Crystal	Space group	Case	Theory	E_vac − EF [eV]
Sc4Ag2ZnGa(11-20) slab	R-3m	11.8 Å film	SOGGA	3.79
ZrTi6Sb6	P6/mmm	(10-11) surface, 4.3 Å film	DFT-PBEsol	4.35
PdPt2NiGe2(11-20) slab	P3m1	4.0 Å film	DFT (r2SCAN)	4.88
Ta3Al2(100) slab	P4/mbm	6.9 Å film	DFT (r2SCAN)	4.32